Simulation summary

Within DFT-r2SCAN, the random-alloy phase of Sc0.5Dy0.5AlO3 [Pnma] is found to have an energy of mixing of 18.9 meV per atom, a regular-solution interaction parameter of 0.378 eV per shared site, a mass density of 6.09 g/cm^3 and a V/V_Vegard − 1 of 0.5 %.

Within r²SCAN+U, the (111) surface of Sc2CrF8 [C2/m] (ending in F over F and F) is found to have a calculated electronic band gap of the surface of 1.90 eV.

Within DFT-r2SCAN, Ba4Zn3Al(011) surface [Pmm2] (outermost layer a half layer of Ba, subsurface 2 Ba and ZnAl and, on the other side, outermost layer a half layer of Ba, subsurface 2 Zn) is found to have a γ_avg of 0.60 J m⁻² and an azimuthally averaged mean surface stress (tensile > 0) of 0.1 N/m.

Within DFT-r2SCAN, the neutral sodium vacancy in NaNd(SO4)2 [P-1] (Na-rich) is found to have a formation energy of 5.88 eV.

Within DFT-HSE06, migration of the bromine interstitial in rhombohedral LiTaO3 (singly positive) is found to have a migration energy along [1 2 -1] of 1.24 eV.

Within DFT-HSE06, Ge on Y's site in cubic Y2O3 [Ia-3] is found to have a metastable donor level (+1/0) above Ev of 4.24 eV, a metastable donor level (+1/0) below Ec of 1.42 eV, a metastable acceptor level (0/-1) above Ev of 3.05 eV and a metastable acceptor level (0/-1) below Ec of 2.60 eV.

Within r²SCAN+rVV10, SrAgBi(10-10) surface [P6_3/mmc] (outermost layer Ag (out of AgBi), subsurface Bi (out of AgBi) and 2 Sr) is found to have a specific surface energy of 0.84 J m⁻².

Within DFT-r2SCAN, N on O's site next to a vacancy of O in HfSiO4 [I41/amd] is found to have a metastable transition level (+4/+3) above Ev of -0.36 eV, a metastable donor level (+1/0) above Ev of 3.00 eV, a metastable acceptor level (0/-1) above Ev of 2.74 eV, a metastable double acceptor level (-1/-2) above Ev of 5.98 eV and a metastable triple acceptor level (-2/-3) above Ev of 5.76 eV.